First-principles data

Within WC, Li2MgSnTe4 (I-4) is found to have a formation energy of -0.60 eV/atom.
Within PBEsol, BaAuBiSe3 (P21/m, no. 11) is found to have a volume of 28.0 Å³/atom.
AgBGeO4 (I-4, no. 82) was studied in HSE06, where its computed band gap equals 3.69 eV.
RbPbRhF6 (F-43m, no. 216) (at p = 6 GPa) was studied in HSE06, where its computed smallest direct gap equals 4.358 eV.
Within PBEsol, Pd4PtSe (C2/m, no. 12) is found to have a formation energy of -0.07 eV/atom.
FeSi-type RuGe (under uniaxial strain of -0.75% in the [001] direction) was studied in r2SCAN, where its volume equals 14.3 Å³/atom.
Mg8Si3GeO16 (Pm, no. 6) was studied in SevenNet-l3i5 (machine-learned potential), where its formation energy equals -2.69 eV/atom.
Y2Co2CIn2 (C2/m, no. 12) was studied in PBEsol, where its density of states within about 0.2 eV of the Fermi level equals 0.642 states/eV per atom.